First-principles data

| Crystal | Functional | Remark | Schottky barrier height for electrons [eV] | Schottky barrier height for holes [eV] |
|---|---|---|---|---|
| CuZn(110)/ML GaSe | r2SCAN+rVV10 with HSE06 band edges | this method failed a lab check: a barrier's change between two contacts, against spectra | 0.948 | 2.04 |
| Ta(110)/ML Sb2Te3 | r2SCAN+rVV10 with HSE06 band edges | the sheet didn't stay whole; this method failed a lab check: a barrier's change between two contacts, against spectra | -0.151 | 0.885 |